Simulation summary

| Compound | System | Method | Remark | Overall reaction energy per atom removed [eV] |
|---|---|---|---|---|
| fluorinated m-HfO₂(1̄11), F areal density 18.3 × 10¹⁴ cm⁻² | reaction Hf* + 4 F* + iPrOH(g) → Hf vacancy + HfF3(OiPr)(g) + HF(g) at a top Hf atom (originally bonded to 6 F; already out on the surface, 6.3 Å from its lattice site), with surface reconstruction, 1.31 nm² surface cell | r2SCAN+rVV10 | this method missed its lab check on which materials etch; the surface has many rebuilt forms, and lower ones may exist; the surface is metastable, as it has a lower form | 2.93 |